TiN(001)/m-HfO2(010)/TiN(001) stack, N atom (bonded to 5 Ti at 2.06 to 2.15 Å and 1 Y at 2.87 Å; bonded to the added Y; in the electrode's outer plane) at Y on Hf's site (2.8 Å into the monoclinic HfO2(010) from the electrode's outer plane) in a stack by PBEsol ΔSCF on r2SCAN geometries (remark: atoms' shifts narrowly missed their lab check; one small model of the interface; the stack has a lower, rebuilt form) => nitrogen 1s photoelectron binding energy Eb below the Fermi level, calibrated to one experimental reference line 397.04 eV, N 1s XPS peak shift on the binding-energy scale, measured from the mean position inside the defect-free electrode -0.22 eV, initial-state contribution to the N 1s core-level shift relative to the mean line position inside the electrode without the defect -0.19 eV, N 1s final-state shift vs. the mean peak position in the electrode interior in the absence of the defect -0.03 eV
hydroxylated m-HfO2(-111) with terminal and bridging OH coverages of 2.3 and 2.3 nm⁻², N atom (in C4H12HfN2; bonded to 2 C and Hf, and to Hf of the surface) of the adsorbed product of the step O-H* + O-Hf(NMe2)3* → (O)2Hf(NMe2)2* + HNMe2 (earlier: Hf(NMe2)4 binds at O-H and loses NMe2 as HNMe2), coverage 0.76 per nm² by PBEsol ΔSCF on r2SCAN+rVV10 geometries (remark: its lab check passed, but had no case like this; the product may have lower forms) => nitrogen 1s ionisation energy referred to the adsorbate-free surface's vacuum level after calibration against a single measured line 403.22 eV
amorphous Si3N4 bearing 4.3 NH2 groups and 4.3 NH groups per square nanometer, N atom (bonded to 2 C and Hf; one of 3 alike) of intact adsorbed Hf(NMe2)4, coverage 0.86 per nm² by r2SCAN ΔSCF on r2SCAN+rVV10 geometries (remark: its lab check passed, but had no case like this; one small patch, and a learned potential made the glass; the surface is metastable, as it has a lower form; a bond of the surface opens) => nitrogen 1s ionisation energy referred to the adsorbate-free surface's vacuum level after calibration against a single measured line 402.23 eV, N 1s binding energy shift relative to the substrate peak 1.21 eV, initial-state term of ΔEB(N 1s) relative to the substrate line 0.98 eV, N 1s final-state shift vs. the substrate line 0.23 eV
pristine Ir(111), N atom (in NH2; bonded to 2 H, and to 2 Ir of the surface) of the adsorbed product of the step NH3 → NH2* + H* (NH3 dissociates at a bond to H), coverage 0.98 per nm² by RPBE ΔSCF on r2SCAN+rVV10 geometries (remark: the product may have lower forms) => binding energy of the N 1s photoemission line (zero at the Fermi level, calibrated using one measured line) 398.47 eV
clean AlN(10-10), surface N atom (bonded to 3 Al, and to Ru of the adsorbate; level with the adsorbate-free surface's top heavy atom; one of 2 alike) beside intact adsorbed RuCp2, coverage 1.08 per nm² by r2SCAN ΔSCF on r2SCAN+rVV10 geometries (remark: its lab check passed, but had no case like this; partly dissociated, with a bond stretched by over 18%) => nitrogen 1s ionisation energy referred to the adsorbate-free surface's vacuum level after calibration against a single measured line 400.79 eV, N 1s binding energy shift relative to the substrate peak -0.32 eV, initial-state term of ΔEB(N 1s) relative to the substrate line 0.01 eV, N 1s final-state shift vs. the substrate line -0.33 eV
amorphous SiO2 with 4.1 OH per nm², N atom (in C3H8HfN; bonded to 2 C and Hf) of the adsorbed product of the step O-H* + (O)2Hf(NEtMe)2* → (O)3Hf(NEtMe)* + HNEtMe (earlier: Hf(NEtMe)4 binds at O-H and loses NEtMe as HNEtMe, then the grafted group loses NEtMe as HNEtMe to another O-H), coverage 0.69 per nm² by PBEsol ΔSCF on r2SCAN+rVV10 geometries (remark: its lab check passed, but had no case like this; one small patch, and a learned potential made the glass; the surface is metastable, as it has a lower form; the product may have lower forms) => nitrogen 1s ionisation energy referred to the adsorbate-free surface's vacuum level after calibration against a single measured line 403.84 eV
bare amorphous InGaZnO4, N atom (in C2H6N; bonded to 2 C, and to Ga of the surface) of reacted ZrCp(NMe2)3 (split into C9H17N2Zr (on O and Zn) and C2H6N (on Ga)), coverage 0.86 per nm² by HSE06 ΔSCF on r2SCAN+rVV10 geometries (remark: its lab check passed, but had no case like this; one small patch, and a learned potential made the glass; other products may be lower) => nitrogen 1s ionisation energy referred to the adsorbate-free surface's vacuum level after calibration against a single measured line 403.89 eV
amorphous Si2N2O with 1.7 NH2, 3.4 OH and 3.4 NH per nm², surface N atom (bonded to 2 H and Si; level with the surface's top heavy atom; one of 2 alike) by HSE06 ΔSCF on r2SCAN+rVV10 geometries (remark: its lab check passed, but had no case like this; one small patch, and a learned potential made the glass; the surface is metastable, as it has a lower form) => N 1s XPS binding energy on the vacuum scale with single-line experimental calibration 403.89 eV, N 1s binding energy shift relative to the substrate peak 1.63 eV
clean TiN(100), surface N atom (bonded to 5 Ti, and to Ti of the adsorbate; 0.1 Å above the adsorbate-free surface's top heavy atom) beside intact adsorbed TiCl4, coverage 0.86 per nm² by RPBE ΔSCF on r2SCAN+rVV10 geometries (remark: its lab check passed, but had no case like this) => binding energy of the N 1s photoemission line (zero at the Fermi level, calibrated using one measured line) 397.61 eV, N 1s binding energy shift relative to the substrate peak 0.39 eV
clean GaN(10-10), surface N atom (bonded to 3 Ga, and to C of the adsorbate; 0.1 Å above the adsorbate-free surface's top heavy atom) beside reacted InMe3 (split into CH3In (on Ga and N), CH3 (on N) and CH3 (on Ga)), coverage 1.01 per nm² by HSE06 ΔSCF on r2SCAN+rVV10 geometries (remark: its lab check passed, but had no case like this; other products may be lower) => nitrogen 1s ionisation energy referred to the adsorbate-free surface's vacuum level after calibration against a single measured line 402.79 eV, N 1s binding energy shift relative to the substrate peak 1.00 eV
H/Ru(0001) (1 ML, fcc hollow), N atom (bonded to C and N, and to Ru of the surface) of intact adsorbed 1,2,4-triazole, coverage 0.99 per nm² by RPBE ΔSCF on r2SCAN+rVV10 geometries (remark: its lab check passed, but had no case like this) => binding energy of the N 1s photoemission line (zero at the Fermi level, calibrated using one measured line) 399.85 eV
bare Si(100) in the p(2×2) buckled-dimer reconstruction, N atom (in C4H10N; bonded to 2 C, and to Si of the surface) of reacted SiH3(NEt2) (split into SiH3 (on Si) and C4H10N (on Si)), coverage 0.85 per nm² by PBEsol ΔSCF on r2SCAN+rVV10 geometries (remark: its lab check passed, but had no case like this; other products may be lower) => nitrogen 1s ionisation energy referred to the adsorbate-free surface's vacuum level after calibration against a single measured line 403.06 eV
Mo(110) surface with a 1/2 ML (2×1) oxygen overlayer in threefold sites, N atom (in H3N2; bonded to H and N, and to 2 Mo of the surface) of the adsorbed product of the step N2H4 → NHNH2* + H* (N2H4 dissociates at a bond to H), coverage 0.89 per nm² by r2SCAN ΔSCF on r2SCAN+rVV10 geometries (remark: the product may have lower forms) => binding energy of the N 1s photoemission line (zero at the Fermi level, calibrated using one measured line) 399.19 eV